First-principles data

A neutral Pt-on-Ru antisite in Ru2CoPtAl4 [Cmmm] (32-atom cell) was studied in HISS, where its density of states within about 0.4 eV of the Fermi level equals 0.180 states/eV per atom, its spin polarisation near the Fermi level equals 7.12 %, its net spin moment of the cell equals 3.672 μB and its largest spin moment on one atom equals 1.545 μB.